DFT results

Crystal & Case & Functional & Remark & I 5p contribution to the orbital occupied by the extra electron in the fragmented anion [%] & Si 3p contribution to the orbital occupied by the extra electron in the fragmented anion [%] & C 2p contribution to the orbital occupied by the extra electron in the fragmented anion [%] & Excess-electron orbital RMS radius, dissociated anion [Å] \\
\hline
gaseous SiMe3I & name: iodotrimethylsilane & ωB97M-V//ωB97X-D3(BJ) & the ion is at best metastable & 68 & 22 & 4 & 2.7 \\